Simulation summary

revM06 predicts that a Re atom occupying a Zn lattice site in wurtzite zinc sulfide (space group P6_3mc) (substituted fraction x = 1/24) has a calculated energy of the lowest unoccupied state relative to the highest occupied state of 2.719 eV, a net spin magnetic moment per cell of 1 μ_B and a maximum local spin moment of 0.719 μ_B.